Simulation summary

| Crystal | Space group | System | Theory | Result |
|---|---|---|---|---|
| ZrNCl (zirconium chloronitride) | - | two-dimensional crystal | DFT (PBEsol) | lattice constant a 3.510 Å; lattice constant b 4.116 Å; mean distance to the nearest neighbour 2.287 Å; height between the outermost atoms 5.614 Å; shortest distance from N to its first shell of neighbours 2.131 Å; longest distance from N to its first shell of neighbours 2.136 Å |
| Ba$_2$Pt$_5$Pd$_5$ | #65 | -2.25% equibiaxial strain in (001) | DFT-LDA | density of states within about 0.4 eV of the Fermi level 0.718 states/eV per atom |